Crystal; Symmetry; System; Functional; Remark; Result
the transition state of the gas-phase protolysis SiBr4 + HN(CH3)2 → SiBr3N(CH3)2 + HBr; -; singlet path; ωB97X-D3(BJ); -; "imaginary frequency magnitude 95 1/cm; overall charge on the first reactant's atoms by Hirshfeld (stockholder) partitioning -0.34 e"
tetragonal SrTiO3; I4/mcm; Os on Ti's site, charge 0, spin 1, about C1 symmetry, nucleus: Os with 6 O at 1.93 to 2.00 Å, part of the defect and with the most spin; DD-PBE0 on HSE06 geometries; "transition-metal guests' couplings missed their lab check; much of the isotropic part may be the PAW potential's error; the PAW potential made test molecules' isotropic parts too large; some of the distortion may be the host's own; the orbital term is left out, and may be large; the isotropic part lacks core polarization"; ¹⁸⁹Os isotropic hyperfine coupling constant -326 MHz
reaction Si2H6* + Cl* → SiH3SiH2* + HCl* on Si-terminated PtSi(011) (axes b < a < c) precovered with 6.3 Cl per nm²; -; A = 1.58 nm²; rev-vdW-DF2; "this method missed its lab check on clean surfaces' barriers; the layer rearranges into a higher form than its reference, and a lower one may exist; the barrier may be too high, as the path starts above the reactants' lowest state; the surface itself rearranges"; Ea relative to separately adsorbed reactants 1.57 eV
reaction Ru(cymene)(chd)* → Ru(chd)* + cymene* on Ru(0001) precovered with 3.8 NH per nm²; -; 1.59 nm² cell, chd: 1,3-cyclohexadiene, cymene: p-cymene; RPBE//rev-vdW-DF2; "any barrier to entering the layer is left out; DFT didn't follow the whole path; the saddle is mainly another motion than the bond's breaking"; TS energy vs. gas-phase reactant 2.92 eV
2H-molybdenum(IV) sulfide; -; complex of a F-on-S substitution and a C-on-S substitution, 2H, expt. lattice constants, q = -1, Cs defect symmetry; DFT-PBEsol; -; "average distance between the defect C atom and 3 neighboring Mo atoms 1.975 Å; average distance between the defect F atom and 2 neighboring Mo atoms 2.210 Å"
amorphous InGaZnO4 with an amorphous HfO2 overlayer; -; "O atom (bonded to 3 Hf at 2.00 to 2.28 Å; 2.4 Å from the defect's centre; 4.5 Å into the amorphous HfO2 from the interface) at an O vacancy (charge +2; 3.7 Å into the amorphous HfO2 from the interface) in a stack"; PBEsol ΔSCF on HSE06 geometries; "atoms' shifts narrowly missed their lab check; one small model of the interface; includes a wider rearrangement of the stack"; "O 1s chemical shift relative to the same atom in the absence of the defect 0.61 eV; initial-state part of the defect-induced O 1s BE shift (same atom, with vs. without the defect) 0.55 eV; final-state relaxation contribution to the O 1s BE shift vs. the same atom with no defect 0.06 eV"
the reaction Al(N(CH3)2)3* → Al(N(CH3)2)2* + N(CH3)2* on Al-terminated RuAl(100) precovered with 16.1 O per nm²; -; 1.61 nm² cell; harmonic transition-state theory on r2SCAN+rVV10//rev-vdW-DF2; "the same calculation in rev-vdW-DF2 missed its lab check on clean surfaces' barriers; the surface itself rearranges; the layer rearranges into a lower form than its reference; counts from the reactant's rearranged layer; the top may be too high, as its layer is in a higher form than the reactant's; may include a further rebuilding of the surface; only an estimate, as no saddle converged; may be too fast, as any rise to the separated fragments isn't counted"; "200 °C forward rate constant, log10(k/s⁻¹) -7.2; 300 °C forward rate constant, log10(k/s⁻¹) -3.6; 400 °C forward rate constant, log10(k/s⁻¹) -1.0"
Nb; Im-3m; Al on Nb's site at the 1/2⟨111⟩ screw dislocation, Burgers vector 1/2⟨111⟩, line along ⟨111⟩, one defect per 8.5 Å of line; DFT-PBEsol; -; "shortest interatomic distance to Al in the bulk crystal 2.83 Å; net charge on the aluminum atom from Löwdin population analysis, in the bulk -0.59 e"
rutile GeO2 (P42/mnm) with H on 2.08% of the O sites (1.5×10²¹ cm⁻³); -; periodic array of neutral dopants, at the undoped r2SCAN lattice, no spin-orbit coupling; DFT-r2SCAN; not checked against measurements; "electron Fermi energy (EF − Ec) from the unperturbed host band structure at the same carrier concentration 1.286 eV; density of states at the Fermi energy for a rigid-band model of the pristine host with equal electron density 2.3e+21 per eV per cm³"
clean Ge(111)-2×2 adatom surface; -; "reaction H2O(g) → OH* + H* (dissociative adsorption; OH goes to the Ge adatom and H to the Ge rest atom) at an adatom and the nearest rest atom (bare Ge and bare Ge), surface supercell of 1.66 nm²"; r2SCAN+rVV10; -; "change in activation energy on including ZPE, with the adsorbed state as the initial state -0.13 eV; difference in zero-point energy between the transition state and the separated reactants -0.07 eV; zero-point energy correction to the adsorption energy before reaction 0.05 eV; zero-point energy correction to the reaction energy from the separated reactants to the product -0.02 eV"
amorphous In-Ga-Zn oxide (In:Ga:Zn = 3:1:2); -; "Zn atom (neighbours O at 1.91, 2.01 and 2.05 Å; H at 1.67 Å; nearest metal Zn at 2.66 Å; 1.67 Å from the defect) at an O vacancy with one H 4.0 Å away (charge -1; as H on metal; the missing O was bonded to 2 In and 2 Zn; the metals nearest to the vacant site are In at 1.3 Å, In at 1.7 Å, In at 2.8 Å, Zn at 3.8 Å and Ga at 3.8 Å)"; HSE06 ΔSCF on r2SCAN geometries; "not checked against measurements; a learned potential made the glass; metals trap two of the electrons, and in HSE06 such forms are almost never as stable as charge +1; without the cell's charged background, about 0.2 eV higher per unit of positive charge"; Zn 2p BE shift vs. mean Zn BE of the defect-free film 0.12 eV
amorphous Ga-Zn-O with Ga:Zn = 1:5; -; "O atom (bonded to 4 Zn; 3.85 Å from the defect) at interstitial H (charge -1; as a hydroxyl; nearest metals Ga at 2.3 Å, Zn at 2.6 Å, Zn at 2.7 Å, Ga at 2.7 Å and Ga at 3.4 Å)"; HSE06 on r2SCAN geometries; "such values missed their lab check; a learned potential made the glass; metals trap two of the electrons, and in HSE06 such forms are almost never as stable as charge +1"; ¹⁷O QCC (C_Q) -2.55 MHz
gaseous InMe2(NH3); -; name: amminedimethylindium; binary-encounter-Bethe (BEB) theory on G0W0 levels//ωB97X-D3(BJ); not checked against measurements; "total electron ionization cross section at 50 eV 15.0 Å²; total electron ionization cross section at 70 eV 15.6 Å²; total electron ionization cross section at 100 eV 15.0 Å²; total electron ionization cross section at 200 eV 11.9 Å²; total electron ionization cross section at 500 eV 7.08 Å²; total electron ionization cross section at 1000 eV 4.32 Å²"
rhombohedral lanthanum aluminum oxide; #167; Mg-on-Al substitution, μ_tot(q = 0) = 1 μB, μ_tot(q = -1) = 0 μB; DD-r2SCAN; "from an extrapolated curve; such barriers missed their lab check, and real ones can be far lower"; "ΔEb for hole capture, q = -1 (classical, from potential energy curves along the configuration coordinate) 0.02 eV; Eb (Marcus), hole capture, q = -1 0.05 eV"
an O vacancy near the interface of HfO2/SiO2 on Si(001) (model 2); -; 3.1 Å into the amorphous HfO2 from interface 3, the second interface of SiO2 with HfO2, at a site bonded to 3 Hf; DFT-HSE06; "one site in one model; shallow levels aren't counted; a nearby site is lower; a lower state of another sort isn't counted; includes a wider rearrangement of the stack; a lower structure may be missing"; "stable charge state at the Si VBM 2 e; charge state of lowest formation energy at the Si conduction band minimum 0.00 e"
the aqueous equilibrium [Sr(C3H3O4)(H2O)6]⁺ + H2O ⇌ [Sr(C3H2O4)(H2O)7] + H⁺; -; ligand, in any protonation state: malonate; ωB97M-V/SMD//B3LYP-D4 with no outer waters and a literature proton hydration energy; "this method missed its lab check; the method's mean absolute error on like measurements is 4.1 log units"; "−log₁₀ Ka (T = 25 °C) 5.8; ΔG°_rxn(25 °C) 33.3 kJ mol⁻¹"